DFT results

Task: estimate the optPBE-vdW result for La_Sr in rhombohedral AuFeO6Sr2 in R-3 (1 in 6) (remark: not the ground state; doubtful: it includes the strain energy of another functional's geometry).
Answer: ΔE_sub -2.97 eV

Q: What does r2SCAN meta-GGA give for Sb_Co in cubic cobalt metal (Co) in Fm-3m (1 in 27)?
A: The ΔE_sub is 1.35 eV.

Q: What does r2SCAN meta-GGA give for As_Pd in tetragonal Pd2Ti in I4/mmm (1 in 18)?
A: The ΔE_sub is -0.61 eV.

Task: estimate the r2SCAN meta-GGA result for As_Se (site 1 of 2) in monoclinic AuBiOSe in P21 (1 in 8) (remark: doubtful: it includes the strain energy of another functional's geometry).
Answer: ΔE_sub 1.27 eV